DFT results

- a C vacancy near the interface of SiO2 on 4H-SiC(1-100), 0.2 Å into the 4H-SiC from interface 2, at a site bonded to 1 O + 3 Si: TASK (remark: one site in one model; the defect moves or rebonds away from this site; includes a wider rearrangement of the stack; the same calculation in HSE06 missed its lab check) effective correlation energy U_eff at charge state +1 0.12 eV, effective correlation energy U_eff at charge state 0 4.08 eV, effective correlation energy U_eff at charge state -1 -0.72 eV